First-principles data

F on O's site in amorphous InGaZnO4, charge +1, as a fluoride ion, with F bonded to Zn at 2.08 Å, In at 2.13 Å, In at 2.40 Å, In at 2.47 Å | r2SCAN (remark: a learned potential made the glass) | highest harmonic wavenumber of the defect's atoms, with the host held 406 cm-1 | Bader charge of that F -0.80 e
Cl dopant at the O site of amorphous In-Zn-O with cation ratio In:Zn = 2:1, charge +1, as a chloride ion, with Cl bonded to In at 2.62 Å, In at 2.65 Å, In at 2.72 Å, In at 2.90 Å | r2SCAN (remark: a learned potential made the glass) | highest harmonic wavenumber of the defect's atoms, with the host held 261 cm-1 | Bader charge of that Cl -0.68 e